Computed values

crystal	space group	method	formation energy per atom [eV per atom]	observed
Ni2 Si2 Th1	I4/mmm, #139	r²SCAN	-0.75	-
Cd2 Ge2 Sr1	I4/mmm, #139	r2SCAN+rVV10	-0.37	-
Ag2 Ba1 Mg2	I4/mmm, #139	r²SCAN	-0.21	-
Pd1 Pt1 Te3	R-3m, #166	optB86b-vdW	-0.35	-
orthorhombic dicalcium stannide	-	r2SCAN+rVV10	-0.78	-
Rb2NaInF6	Fm-3m	r²SCAN	-3.02	-
Al2 B2 Na2 O7	R3, #146	r²SCAN	-2.76	-
NbO(AsO4)	P4/n	r²SCAN	-2.11	-
K2 O7 Ti3	Aem2, #39	r2SCAN+rVV10	-2.95	-
SrMgH4	Cmc21	r²SCAN	-0.49	-
CrB-type ThIr	-	r²SCAN	-1.09	-
Pb5 Sn2 Sr1	I4/mmm, #139	GGA-PBEsol	-0.17	-
La3AlO6	Cmc21	r²SCAN	-3.63	-
Ba2 Hg3	Immm, #71	r2SCAN+rVV10	-0.53	-
Fe1 Ir5	P4/mmm, #123	r²SCAN	-0.04	-
Sn2TaS2	R3m	GGA-PBE	-0.64	-
N2 Na1 Nb1	R-3m, #166	r²SCAN	-0.99	-
CaBi2Te4	R-3m	optB86b-vdW	-0.62	-
Li2HfCl6	P-31m	r2SCAN+rVV10	-2.18	-
Nb6AuPb	Pm-3	r²SCAN	-0.01	-
As1 Hg1 Pt5	P4/mmm, #123	r2SCAN+rVV10	-0.14	-
ilmenite nickel titanium trioxide	-	r2SCAN+U	-2.39	formation enthalpy = -1202.4 kJ/mol (298 K)
Br1 In3 Se3	P3m1, #156	r2SCAN+rVV10	-0.71	-
Hf2 Sb1 Te1	P-6m2, #187	rev-vdW-DF2	-0.54	-
Ag2 Ba1 Ce1 O4	C2/m, #12	r²SCAN	-2.16	-
K2 O7 Si2 Sn1	R-3, #148	r2SCAN+rVV10	-2.58	-
Ba1 H1 Hg1 Sb1	P4/nmm, #129	r2SCAN+rVV10	-0.62	-
As1 O2 S4 Sb3	P1, #1	r2SCAN+D4	-0.64	-
CsZr3RuSb3	P63/m	r2SCAN+rVV10	-0.49	-
Li2BeSe2	I-42d	r2SCAN+rVV10	-1.16	-
La1 Li3 Sb2	P-3m1, #164	r²SCAN	-1.03	-
Ba1 F1 Sb1	P4/nmm, #129	r2SCAN+rVV10	-2.48	-